Computed values

Ca₁₂Bi₄PN₃ (Im3̄m)
functional: r2SCAN+rVV10 and r2SCAN
electron Fröhlich coupling constant: 0.687
binding energy of the electron polaron: 21 meV
polaron-renormalized electron effective mass: 0.29 m_e
hole polaron coupling constant (Froehlich alpha): 0.594
binding energy E_pol of a hole polaron: 18 meV
polaron-renormalised hole mass: 0.25 m_e